First-principles data

## ZnMg2O3 in Cmc21, (100) face, 9.8-Å-thick slab
HSEsol results
ionization potential: 6.51 eV

## CaTlI3 in P21/m, sheet, 2 layers
r²SCAN+rVV10 results
ionization potential: 6.13 eV